Task: estimate the DFT-r2SCAN result for Ge3SiSn4 (Cm).
Answer: mean Ge–neighbor distance (4 nearest neighbors) 2.598 Å and mean Si–neighbor distance (4 nearest neighbors) 2.571 Å

Q: What does DFT (LDA) give for S5Te3Ti4 (P3m1)?
A: The average volume per atom is 20.5 Å^3/atom.

Q: What does AM05+SOC give for Cu2MgSr (P6_3/mmc) (cell parameters taken from MgLaCu2)?
A: The D(E) averaged from about 0.2 eV below to about 0.2 eV above E_F is 0.464 states/eV per atom.

Q: What does DFT-PBEsol give for V2Pt3Zn (P4/mmm)?
A: The D(E) averaged from about 0.2 eV below to about 0.2 eV above E_F is 0.589 states/eV per atom, the polycrystalline shear modulus in the Voigt-Reuss-Hill approximation is 120.6 GPa, the VRH Young's modulus is 309.8 GPa, the stiffness matrix element C11 is 490.0 GPa, the stiffness matrix element C12 is 85.71 GPa and the stiffness matrix element C13 is 164.0 GPa.

Q: What does AM05 give for CaZrPbO5 (P-1)?
A: The m_e* is 0.45 m_e.

Q: What does DFT-r2SCAN give for Cu6Hg3Ir2Mg (R3m)?
A: The average volume per atom is 15.0 Å^3/atom.

Q: What does r2SCAN+D3(BJ)-ATM give for RbRhS2 (P-3m1)?
A: The ε(0) is 10.7.

Q: What does DFT-PBEsol give for Cd4MgS6Zn (P3m1) (remark: without LO-TO splitting)?
A: The highest Γ-point phonon frequency is 372 cm-1.